With DD-RSH-CAM, we obtain for molybdenum in an interstitial position in rhombohedral TiBaO3 (R3m) (remark: the guest may have taken a host atom's site) a nearest-neighbour Mo–O distance, charge state +6 of 1.78 Å, a nearest-neighbour Mo–O distance, charge state +5 of 1.78 Å, a nearest-neighbour Mo–O distance, charge state +4 of 1.81 Å and a nearest-neighbour Mo–O distance, charge state +3 of 1.89 Å.
With DFT-r2SCAN, we obtain for molybdenum in an interstitial position in rhombohedral perovskite AlLaO3 (remark: this charge state isn't settled) a nearest-neighbour Mo–O distance, charge state +2 of 2.01 Å and a nearest-neighbour Mo–O distance, charge state +1 of 2.04 Å.